DFT results

SevenNet-0 (machine-learned potential) run on LuAlB2O6 (R-3) finished: V/N = 9.6 A^3/atom
r2SCAN run on KCdCrBr6 (P312), +0.5% (0001) biaxial strain finished: net magnetic moment μ = 0.33 μB per atom
MACE-MPA-0 (machine-learned potential) run on Ta5CN4 (R-3m) (remark: without LO-TO splitting) finished: highest Γ-point phonon frequency = 584 cm⁻¹
HSE06 run on NpIr2Si2 (P4/nmm), uniaxial strain ε = +0.75% along [001] (remark: not the ground state) finished: net magnetic moment μ = 0.79 μB per atom
r2SCAN run on Zr6CO2 (P-31m) finished: crystallographic density D_x = 6.714 g/cm³, average nearest-neighbor distance ⟨d_NN⟩ = 2.291 Å, cell parameter a = 5.683 Å, c-axis length = 5.230 Å, mean distance d_avg of the 3 nearest atoms from the Zr site = 2.302 Å
MACE-MPA-0 (machine-learned potential) run on CaCoNi2Ga4 (R-3m) finished: elastic tensor component C44 = 42.04 GPa, VRH Poisson's ratio = 0.281, v_L (polycrystal) = 4.607 km/s, transverse elastic wave velocity in the polycrystal = 2.542 km/s, Debye temperature from elastic constants = 335.0 K
r2SCAN+D3(BJ) run on C6H8B2O4 (P-1) finished: electron band mass = 1.33 m_0
PET-MAD-S 1.6 (machine-learned potential) run on K2PbSnGeS4 (Cm) (remark: without LO-TO splitting) finished: highest Γ-point phonon frequency = 311 cm⁻¹
LDA run on Rb2InH5 (P4/mmm) finished: heat of formation = -0.27 eV atom⁻¹
r2SCAN run on Hg2SnGeSb3P (P1), lattice parameters set to Hg2SnGeAs3P values finished: average nearest-neighbor distance ⟨d_NN⟩ = 2.482 Å, mean distance d_avg of the 4 nearest atoms from the Sb site = 2.726 Å
RPA@r2SCAN run on CaCrO2 (P4/mmm) (remark: not the ground state) finished: heat of formation = -2.40 eV atom⁻¹
optB88-vdW run on USn (P4/mmm) finished: electronic DOS in a window of about ±0.2 eV centered on the Fermi energy = 2.031 states/eV per atom, avg. Fermi velocity v_F = 1.796 10⁵ m/s, electron spin polarization in an energy window around E_F = 50.45 %, largest single-site spin moment (m_max) = 2.065 μB
SevenNet-0 (machine-learned potential) run on Tl3WO3F3 (R3) (remark: without LO-TO splitting) finished: highest Γ-point phonon frequency = 829 cm⁻¹
HSE06 run on Ca2MnSe3 (Cmcm), magnetic ordering: ferromagnetic finished: net magnetic moment μ = 0.83 μB per atom
BLYP run on Cs2MnCl5Br (I4mm), spiral order, spins rotating in 120° steps finished: net magnetic moment μ = 0.00 μB per atom
PBEsol run on In3AlSb2As2 (P3m1) finished: theoretical energy band gap = 0.00 eV
HSE06 run on BaBi2HfO6 (R3), +0.75% shear strain between [0001] and [1-100] (remark: doubtful) finished: electron band mass = 0.97 m_0
optB88-vdW run on InBi3STe5 (Cm) finished: heat of formation = -0.27 eV atom⁻¹
M06-SX run on AlInB8P6Sb4 (Pm), uniaxially strained by +2% along [010], zero transverse strain finished: theoretical direct band gap = 0.988 eV
PET-OMat-S (machine-learned potential) run on Mg3Cu2Cd2P4 (P-3m1) finished: elastic tensor component C44 = 17.82 GPa, VRH Poisson's ratio = 0.366, v_L (polycrystal) = 4.637 km/s, transverse elastic wave velocity in the polycrystal = 2.131 km/s, Debye temperature from elastic constants = 273.6 K
HSEsol run on Pt2PdTeSe5 (Cm) finished: theoretical energy band gap = 0.00 eV
MEAM (force field) run on CrMn3 (Pm-3m) finished: bulk modulus B_0 = 147 GPa
vdW-DF3-opt2 run on Ga4BPAs4 (Imm2), +1% (100) biaxial strain finished: V/N = 20.9 A^3/atom
HSE06 run on YIr3Si2 (P6/mmm) (remark: without LO-TO splitting) finished: highest Γ-point phonon frequency = 467 cm⁻¹